{"compound": "hydroxylated (101) face of α-cristobalite (SiO2) bearing 4.9 Q³ silanols per nm²", "system": "etch step (*CH2)Si(CH3)3 + H2O(g) → *CH3 + Si(CH3)3(OH)(g) (H2O breaking the last Si-C back bond), in-plane cell area of 1.63 nm²", "method": "rev-vdW-DF2//r2SCAN+rVV10", "remark": "r2SCAN+rVV10 missed its lab check on barriers", "activation energy from the adsorbed state [eV]": 1.94, "saddle-point energy relative to the separated-reactant asymptote [eV]": 1.34, "transition-state energy relative to the adsorbed products [eV]": 2.66}
{"compound": "Ge(111) surface with each topmost Ge atom bonded to one H atom", "system": "etch step (*Ge)SiH2F → *GeH + SiHF(g) (SiHF leaving), in-plane cell area of 1.25 nm²", "method": "HSE06-D3(BJ)//r2SCAN+rVV10 with a ωB97M-V cluster correction", "remark": "r2SCAN+rVV10 missed its lab check on barriers; the products lie above the transition state; the saddle covers only part of the step", "E_act [eV]": 2.23, "overall energy barrier (largest increase from any state to a subsequent one, including desorption) [eV]": 2.42}